With DFT-HSE06, we obtain for a (10-10)-oriented YPd₂Si surface (P6₃/mmc) (t_film = 14.7 Å) an electronic density of states near the Fermi level (within about 0.2 eV) of 0.350 states/eV per atom.
With DFT-PBEsol, we obtain for Ru2Rh2Co3 (R3m) an electronic density of states near the Fermi level (within about 0.2 eV) of 1.206 states/eV per atom, an electron spin polarization in an energy window around EF of -24.23 % and a maximum spin magnetic moment on a single atom of 1.815 Bohr magnetons.
Calculations on La3Cu (P4/mmm) with DFT-PBEsol yield an electronic density of states near the Fermi level (within about 0.2 eV) of 1.296 states/eV per atom, a mean Fermi velocity ⟨vF⟩ of 3.249 10⁵ m/s, a Hill-averaged shear modulus GH of 21.39 GPa, an aggregate Young's modulus Y (VRH) of 52.78 GPa, an elastic constant C11 of 69.39 GPa and an elastic constant C12 of 15.80 GPa.
Calculations on a (001)-oriented K₂NbCl₂Br₄ surface (C2/m) (t_film = 17.7 Å) with DFT-PBEsol yield an electronic density of states near the Fermi level (within about 0.2 eV) of 1.026 states/eV per atom.
Calculations on a (100)-oriented Ti₃InN surface (C2/m) (t_film = 4.4 Å) with DFT-PBEsol yield an electronic density of states near the Fermi level (within about 0.2 eV) of 1.163 states/eV per atom.
Calculations on BaSrCuGe (R3m) with DFT-PBEsol yield an electronic density of states near the Fermi level (within about 0.2 eV) of 0.819 states/eV per atom, a mean Fermi velocity ⟨vF⟩ of 2.607 10⁵ m/s, a Hill-averaged shear modulus GH of 7.87 GPa, an aggregate Young's modulus Y (VRH) of 20.64 GPa, an elastic constant C11 of 48.03 GPa and an elastic constant C12 of 6.64 GPa.
With BLYP, we obtain for the (110) surface of CaRhN (P4/mmm) (12.6 Å film) an electronic density of states near the Fermi level (within about 0.2 eV) of 0.408 states/eV per atom.
With DFT-PBEsol, we obtain for a (100)-oriented LaRh₂B₂N surface (I4/mmm) (t_film = 3.9 Å) (remark: doubtful) an electronic density of states near the Fermi level (within about 0.2 eV) of 0.300 states/eV per atom.
With v2-sregTM, we obtain for FePtCu2 (P4mm) an electronic density of states near the Fermi level (within about 0.2 eV) of 0.555 states/eV per atom, a mean Fermi velocity ⟨vF⟩ of 4.802 10⁵ m/s, an electron spin polarization in an energy window around EF of -38.52 % and a maximum spin magnetic moment on a single atom of 2.829 Bohr magnetons.
With r2SCAN+SOC, we obtain for a (10-10)-oriented TiPd₂In surface (P6₃/mmc) (t_film = 11.4 Å) an electronic density of states near the Fermi level (within about 0.2 eV) of 0.658 states/eV per atom.
Calculations on a (110)-oriented Cr₄SnS₈ surface (F-43m) (t_film = 10.6 Å) with DFT-PBEsol yield an electronic density of states near the Fermi level (within about 0.2 eV) of 0.412 states/eV per atom, an electron spin polarization in an energy window around EF of 77.02 % and a maximum spin magnetic moment on a single atom of 2.595 Bohr magnetons.
Calculations on a (0001)-oriented VRu₃ surface (P6₃/mmc) (t_film = 8.4 Å) with DFT (LDA) yield an electronic density of states near the Fermi level (within about 0.2 eV) of 0.955 states/eV per atom.
Calculations on a (001)-oriented Hf₂TiC₂ surface (C2/m) (t_film = 17.6 Å) with BEEF-vdW yield an electronic density of states near the Fermi level (within about 0.2 eV) of 0.473 states/eV per atom.
With DFT-PBEsol, we obtain for a (11-20)-oriented Pt₂PdNi₃ surface (P3m1) (t_film = 5.3 Å) an electronic density of states near the Fermi level (within about 0.2 eV) of 1.875 states/eV per atom, an electron spin polarization in an energy window around EF of -63.89 % and a maximum spin magnetic moment on a single atom of 0.952 Bohr magnetons.
Calculations on a (100)-oriented TiPtNiZn surface (I-4m2) (t_film = 5.7 Å) with DFT-HSE06 yield an electronic density of states near the Fermi level (within about 0.2 eV) of 0.488 states/eV per atom.
With r2SCAN+rVV10, we obtain for a (010)-oriented TaIr₅ surface (Cmmm) (t_film = 17.4 Å) an electronic density of states near the Fermi level (within about 0.2 eV) of 0.773 states/eV per atom.
With SOGGA, we obtain for the (001) surface of La2Pd2Au3 (C2/m) (6.7 Å film) (remark: doubtful) an electronic density of states near the Fermi level (within about 0.2 eV) of 0.815 states/eV per atom.
With DFT-r2SCAN, we obtain for a (010)-oriented C54 titanium digermanide surface (t_film = 10.7 Å) an electronic density of states near the Fermi level (within about 0.2 eV) of 0.461 states/eV per atom.
With DFT-r2SCAN, we obtain for a (001)-oriented Ti₃Zn₂O surface (P4₁32) (t_film = 6.7 Å) an electronic density of states near the Fermi level (within about 0.2 eV) of 0.803 states/eV per atom.
With DFT (LDA), we obtain for a (100)-oriented Sn₃Si₆C surface (Imm2) (t_film = 7.8 Å) an electronic density of states near the Fermi level (within about 0.2 eV) of 0.197 states/eV per atom.
Calculations on a (100)-oriented ZrTiCu surface (I4mm) (t_film = 9.2 Å) with DFT-PBEsol yield an electronic density of states near the Fermi level (within about 0.2 eV) of 1.215 states/eV per atom.
Calculations on a (10-10)-oriented CaMgIn surface (P-62m) (t_film = 6.9 Å) with DFT-r2SCAN (remark: doubtful) yield an electronic density of states near the Fermi level (within about 0.2 eV) of 0.767 states/eV per atom.
Calculations on a (100)-oriented TiPt₇ surface (I4/mmm) (t_film = 7.8 Å) with SG4 yield an electronic density of states near the Fermi level (within about 0.2 eV) of 0.992 states/eV per atom.
Calculations on a (010)-oriented Sc₂HfPd₃Ge₃ surface (Amm2) (t_film = 17.4 Å) with HSEsol yield an electronic density of states near the Fermi level (within about 0.2 eV) of 0.385 states/eV per atom.